DFT results

r²SCAN+U predicts that Pb2FeOsO6 (space group P-1) has a net magnetization of 0.0 μB per atom.
r²SCAN+rVV10 gives Tl2HgGeTe4 (space group I-42m) a bulk elastic modulus of 28 GPa.
r²SCAN+U gives Mn3PtO6 (space group Cmmm) an E_form of -1.7 eV per atom.
r2SCAN predicts that MnNiAs (space group P-62m) has a maximum local moment m_max of 3.79 μB, a magnetisation μ0M of 0.00 T, a magnitude of the spin polarization at the Fermi level of 0.0 % and a magnetic energy difference ΔE = E_other − EFM (lowest-energy other order) of -24 meV per magnetic atom.
r2SCAN predicts that CdMn6O8 (space group Fm-3m) has a V/N of 11 Å^3/atom.
r²SCANh gives Zn2Be3Se5 (space group C2) a calculated E_gap of 3.7 eV.
HSE06 gives KNa2BN2 (space group I4/mmm) a calculated E_gap of 3.2 eV.
r2SCAN predicts that CrV3AsSe3 (space group P3m1) has a net magnetization of 0.0 μB per atom.
HSEsol predicts that Ba2Al6Se11 (space group P1) has a V/N of 26 Å^3/atom.
r²SCAN+U predicts that Fe2PdO6 (space group P312) has a ρ of 5.80 g/cc.
r²SCAN+rVV10 gives IrSeI (space group Pmmn) a net magnetization of 0.0 μB per atom.
LDA gives MgNiF6 (space group R-3) (compare: mixture) a DFT-LDA atomic volume of 10.25 Å^3/atom and an E_f (LDA) of -2.423 eV per atom.
r²SCAN+U gives Au2AlCrO4 (space group P-3m1) a net magnetization of 0.0 μB per atom.
r2SCAN predicts that Sr5TlAl5 (space group P-6m2) has a V/N of 29 Å^3/atom.
PBE predicts that CsLuS2 (space group P63/mmc) has a V/N of 28 Å^3/atom.
Measurements on Mn2P2O7 (C2/m) find a density of 3.707 g/cm³ (298 K). r²SCAN+U predicts that thortveitite-type manganous pyrophosphate has a ρ of 3.71 g/cc.
r²SCAN+rVV10 gives NaInTe2 (space group I4/mcm) a ρ of 5.28 g/cc, a signed distance to the hull of all other phases (positive above) of -18 meV per atom and a cohesion energy of 2.91 eV per atom.
PBE gives Rb2PtAs2 (space group Cmcm) an E_form of -0.5 eV per atom.
r²SCAN+rVV10 predicts that FeTiS2I2 (space group Imm2) has an E_form of -0.9 eV per atom.
Experimentally, Li2CO3 (C2/c) has a formation enthalpy of -1215.9 kJ/mol (298 K). r²SCAN+rVV10 predicts that lithium carbonate (space group C2/m) has an E_form of -2.0 eV per atom.
r2SCAN predicts that defect chalcopyrite zinc gallium selenide has an electronic dielectric permittivity εel (r2SCAN meta-GGA) of 6.75.
r2SCAN predicts that TlSbB2O6 (space group Cc) has a net magnetization of 0.0 μB per atom.
r²SCAN+U predicts that TlMn3O6 (space group C2/m) has a ρ of 5.62 g/cc.
optB86b-vdW predicts that ordered HgSe0.75S0.25 (space group Pm) has a V/N of 27 Å^3/atom.
r2SCAN gives Ca3Si2B12 (space group Cmmm) an E_form of -0.5 eV per atom.
PBE gives Ti2CrH6 (space group P-3m1) a net magnetization of 0.0 μB per atom.
HSE06 gives CeSeSI2 (space group C2/m) a calculated min. direct gap of 1.62 eV and a calculated energy gap including spin-orbit interaction of 1.48 eV.
r2SCAN gives Cs3AgTeSe (space group R3c) an E_form of -1.0 eV per atom.
r2SCAN predicts that HfV2S4 (space group P2/m) has an E_form of -1.5 eV per atom.
HSE06 gives tin(IV) selenide (space group I-42d) a net magnetization of 0.0 μB per atom.
r2SCAN gives LiAl(CN2)2 (space group C2/c) a V/N of 10 Å^3/atom.
r²SCANh predicts that KSrSb (space group Pnma) has a V/N of 40 Å^3/atom.